[HSE06 hybrid DFT] (100)-oriented Mo2WTa3 surface [Cmmm], film thickness 4.6 Å: calculated E_g = 0.0 eV
[DFT (PBEsol)] (100)-oriented In3P2As surface [C2], film thickness 12.6 Å: calculated E_g = 0.9 eV
[PBEsol+DMFT] Co4Ni, (110) film, about 8 Å thick ({210} on the underlying cubic axes), with Cu for the outermost Co: calculated E_g = 0.0 eV
[HSE06 hybrid DFT] ordered Ga0.5Al0.5P0.5Sb0.5 [Cm]: calculated E_g = 1.0 eV
[HSE06 hybrid DFT] Mn2CdBr6 [P-31m]: calculated E_g = 3.9 eV
[HSE12] molybdenum ditelluride (MoTe2) [P-6m2], ultrathin sheet, layer count 2: calculated E_g = 1.6 eV [measured: MoTe2 (phase not stated): optical gap 1.1 eV (monolayer, A-exciton energy)]
[HSEsol] Mg2ZnO3 [Cmc21]: calculated E_g = 4.1 eV
[AM05] Ge4C [C2/m], (110) surface, 14.4 Å film (remark: doubtful: the gap is so narrow that the bands may be crossed or inverted): calculated E_g = 0.1 eV
[r2SCAN meta-GGA] (11-20)-oriented NiCo2Fe surface [R3m], film thickness 7.4 Å: calculated E_g = 0.0 eV
[WC] La2YLuO6 [R3]: calculated E_g = 3.8 eV
[mBEEF] (11-20)-oriented CsICl6 surface [R-3m], film thickness 15.0 Å: calculated E_g = 2.7 eV
[MS0] Ru7TiTa4 [P3m1]: calculated E_g = 0.0 eV
[HISS] Bi2Ir [C2/m]: calculated E_g = 0.0 eV [measured: Bi2Ir (monoclinic, P21/c): band gap 0 eV (a metal, no gap)]
[HISS] (001)-oriented TiZrGe surface [I4/mmm], film thickness 22.3 Å: calculated E_g = 0.0 eV
[HSE06 hybrid DFT] (110)-oriented AgPd2V surface [P4/mmm], film thickness 7.8 Å: calculated E_g = 0.0 eV
[HSE06 hybrid DFT] vanadium dioxide (VO2) [I4/m], (100) slab, film thickness 10.0 Å (remark: doubtful): calculated E_g = 0.9 eV [measured: bulk VO2 (P21/c): band gap 0.6 eV (298 K)]